DFT results

Calculations on AlGa$_7$S$_8$ (P3m1, trigonal) with HSE06+D3 yield a cell volume per atom of 22.0 Å^3/atom. With PET-OMAD-S (machine-learned potential), we obtain for Zr$_2$Hf$_3$N$_5$ (C2/m, monoclinic) an arithmetic mean of the Voigt and Reuss shear moduli of 145.7 GPa, a modulus of elasticity (Hill average) of 367.3 GPa, a ν (Hill average) of 0.261, a v$_L$ (polycrystal) of 6.298 km s⁻¹, an isotropic aggregate V$_S$ of 3.584 km s⁻¹ and an elastic Debye temperature θ$_D$ of 524.9 K.